Calculated properties

When an ordered monolayer of the carboxylic acid C11H5F17O2 (R-COOH → RCOO* + ½ H2, R = 1H,1H,2H,2H-perfluorodecyl) on bare Cu(100) substrate (molecular coverage 3.16 nm⁻², 1 per periodic cell) is calculated with BEEF-vdW on rev-vdW-DF2 geometries (remark: not checked against measurements), the energy change per molecule on reaction of the gas with the uncoated surface (negative if energy is released) is -1.30 eV and the substrate workfunction (WF) before SAM deposition is 4.73 eV.

When an ordered monolayer of the phosphonic acid C6H7O3P (R-PO(OH)2 → RPO3H* + H*, R = phenyl, H* on a surface anion) on clean α-Al2O3(0001) surface (molecular coverage 2.56 nm⁻², 1 per periodic cell) is calculated with BEEF-vdW on rev-vdW-DF2 geometries (remark: not checked against measurements; protons moved, so the layer isn't quite the equation's product; includes a rearrangement of the surface), the energy change per molecule on reaction of the gas with the uncoated surface (negative if energy is released) is -4.26 eV.

We ran rev-vdW-DF2 on an ordered monolayer of the carboxylic acid C11H5F17O2 (R-COOH → RCOO* + ½ H2, R = 1H,1H,2H,2H-perfluorodecyl) on bare Mo(110) substrate (molecular coverage 3.58 nm⁻², 1 per periodic cell) (remark: not checked against measurements; a carboxylate has bent over, and binds through its carbon too) and found that its energy change per molecule on reaction of the gas with the uncoated surface (negative if energy is released) is -2.93 eV and its monolayer formation energy per unit area from the uncoated surface and the gas (negative if favourable) is -10.5 eV/nm².

We ran BEEF-vdW on rev-vdW-DF2 geometries on an ordered monolayer of the phosphonic acid C18H39O3P (R-PO(OH)2 → RPO3H* + H*, R = octadecyl, H* on a surface anion) on pristine m-HfO2(001) (molecular coverage 3.79 nm⁻², 1 per periodic cell) (remark: not checked against measurements) and found that its energy change per molecule on reaction of the gas with the uncoated surface (negative if energy is released) is -3.76 eV.